PBEsol on HSE06 geometries gives the mean line of the regular O atoms inside the amorphous Si2N2O in a stack of Si2N2O-covered Si(001) (remark: one small model of the interface) a σ of the initial-state O 1s core-level shifts over atoms of 0.11 eV. RPBE ΔSCF on r²SCAN+rVV10 geometries gives an S atom (bonded to 2 Ru and Al of the surface) of reacted COS (split into CO (on Ru) and S (on Al and Ru)) on bare RuAl(110) (coverage 1.00 per nm²) (remark: its lab check passed, but had no case like this; other products may be lower) a binding energy of the S 2p3/2 photoemission line (zero at the Fermi level, calibrated using one measured line) of 161.40 eV. HSE06-D3//r²SCAN+rVV10 gives H2O adsorbed on GaAs(110), with one OH on each top Ga and one H on each top As (coverage 0.74 per nm², reacted: split into OH2 (with H from the surface, unbound) and H (on O), 1 O-H bond opened) (remark: not checked against measurements; the surface is metastable, as it has a lower form; other products may be lower) an E_ads for reactive adsorption from the gas phase (negative if exothermic) of -1.10 eV. B2GP-PLYP-D3(BJ)//ωB97X-D3(BJ) gives the gas-phase electron-impact dissociative ionization SnFBr + e⁻ → F⁺ + SnBr + 2e⁻ (remark: not checked against measurements) a thermochemical reaction threshold ΔE(0 K) of 22.38 eV. HSE06 (relaxed in HSE06) predicts that one N atom replacing one O atom in amorphous Ga-Zn oxide (Ga:Zn atomic ratio 2:1) (O site originally coordinated by two Ga (1.85, 2.03 Å) and two Zn (2.12, 2.15 Å), Fermi level at the CBM, relative to ½N2 and ½O2) (remark: a learned potential made the glass; not checked against measurements, and a related check on crystals missed; one site in one model) has a defect formation energy E^f[X^q] for q = 0 of 4.70 eV and a defect formation energy E^f[X^q] for q = -1 of 3.20 eV. r²SCAN ΔSCF gives the point defect Sr_Hf in HfZrO4 in #7 (polar orthorhombic phase, Hf and Zr in alternate (001) planes, charge -2, atom: Zr with 7 O at 1.99 to 2.36 Å, 3.7 Å from the defect) (remark: such values missed their lab check, which had only other elements) a ΔBE(Zr 3d) vs. defect-free bulk of -0.50 eV, an initial-state Zr 3d binding-energy shift with respect to the pristine crystal of -0.53 eV and a ΔE_B(Zr 3d) due to final-state effects (vs. the pristine host) of 0.03 eV. r²SCAN+rVV10 gives the removal of one surface atom as SiCl4(g) on initially clean NiSi(010) (Pnma setting, b the shortest axis) after adsorption of 7.1 Cl/nm² (1.13 nm² surface cell) (remark: not checked against measurements; a rebuilt layer, which a real surface needn't reach; an upper bound; the starting surface has a lower form) an energy of removal at the most favourable site found, using surface ligands where any are needed of 2.80 eV. RPA+rSE@PBEsol//r²SCAN+rVV10 gives HfCl4 adsorbed on hydroxylated monoclinic HfO2(-111), with 2.3 terminal OH, 2.3 bridging OH and 2.3 H2O per nm² (coverage 0.76 per nm², intact) (remark: not checked against measurements; a bond of the surface opens) an adsorption energy, defined as E(adsorbate/surface) − E(surface) − E(free adsorbate) of -2.86 eV. LAK on r²SCAN geometries gives an O atom (bonded to 1 In, 1 Ga and 1 Zn; 3.03 Å from the defect) at an O vacancy holding two H (charge +2; as one H on metal and a hydroxyl; the missing O was bonded to 1 In, 1 Ga and 2 Zn; nearest metals Ga at 1.9 Å, Zn at 2.1 Å, Zn at 2.5 Å, In at 2.6 Å and Ga at 3.5 Å) in a-InGaZnO4 (cooling rate 3 K/ps) (remark: such values missed their lab check; a learned potential made the glass; includes a lasting rearrangement of the glass) a nuclear quadrupole coupling constant C_Q of ¹⁷O of 5.30 MHz. r²SCAN predicts that interstitial H at the metastable form of the coincidence interface of RuAl(110) with O-terminated α-quartz SiO2(0001) (most stable interstitial site, one solute atom per 1.26 nm², matched at 10:6 surface cells, rotated by 0°, SiO2 strained by 1.1% and -1%) (remark: not checked against measurements; an idealized interface, with no sites tried inside the SiO2; the partner has distorted; the clean interface may be only metastable; may not be fully relaxed; the host has moments that may be an artifact; the interface was relaxed in a higher electronic state) has a segregation energy from the RuAl lattice interior, interstitial reference site (negative = stable segregation) of -1.17 eV. PBEsol ΔSCF on r²SCAN+rVV10 geometries gives a B atom (in BCl2; bonded to 2 Cl, and to N of the surface) of reacted BCl3 (split into BCl2 (on N) and Cl (on Ga)) on bare GaN(10-10) (coverage 1.01 per nm²) (remark: its lab check passed, but had no case like this; other products may be lower; less sure, as electrons probably drifted into a level that the hole pulls down) a B 1s core-level binding energy (CLBE, from the surface's pre-adsorption vacuum level, aligned to one measured peak) of 197.62 eV. r²SCAN+rVV10 gives the reaction SiH3* → SiH2* + H* (decomposition of an adsorbed fragment; the group's H moves to a surface Si atom that is three or more bonds from its site, and its Si atom bonds to a surface Ge atom that is two bonds from its site) at the two atoms of one dimer (Si-SiH3 and Si-H) on otherwise clean 2×1 surface of fully strained Si0.5Ge0.5(001) on Si, in-plane strain −2.0% (2.36 nm² surface cell) (remark: a structure isn't fully relaxed; one random arrangement of the alloy; the reference surface relaxed to a lower form) a change in activation barrier due to zero-point energy of -0.11 eV. HSE06-D3(BJ)//r²SCAN+rVV10 gives the reaction Al* + PMe3(g) → Al(PMe3)* at a top Al atom (originally bonded to 4 F and 2 O) on amorphous AlOF (in a rebuilt form of the surface, 1.39 nm² cell) (remark: not checked against measurements; a state may be metastable; one site of one small amorphous model) a ΔE of ligand uptake of -1.11 eV. scalar-relativistic Hartree-Fock gives an isolated pair of neutral F and Ge atoms (lowest electronic state found, classical scattering by the repulsive part of the potential, by centre-of-mass energy) (remark: not checked against measurements) a diffusion cross-section Q⁽¹⁾ at E = 100 eV of 2.56 Å², a diffusion cross-section Q⁽¹⁾ at E = 300 eV of 1.52 Å², a diffusion cross-section Q⁽¹⁾ at E = 1000 eV of 0.712 Å² and a diffusion cross-section Q⁽¹⁾ at E = 3000 eV of 0.323 Å². B2GP-PLYP-D3(BJ)//ωB97X-D3(BJ) predicts that gaseous Hf(NMe2)2(OMe) (name: bis(dimethylamido)(methoxo)hafnium) (remark: not checked against measurements) has a first vertical ionization energy of 5.62 eV, an adiabatic ionization energy of 5.39 eV, a vertical electron affinity (VEA) of 0.20 eV, an adiabatic EA of 0.24 eV and an E(neutral) − E(anion) at the anion's equilibrium geometry of 0.39 eV. PBE0-D3(BJ)/SMD//B3LYP-D4 with no outer waters gives the aqueous conversion of [Cu(CH3O3S)(H2O)5]⁺ (octahedral, doublet, ligand bound by 1 sulfuryl O) to [Cu(CH3O3S)(H2O)3]⁺ (square planar, doublet, ligand bound by 1 sulfuryl O) (balanced by liquid water; ligand, in any protonation state: methanesulfonate) (remark: not checked against measurements) a ΔG° at 25 °C of 14.9 kJ/mol.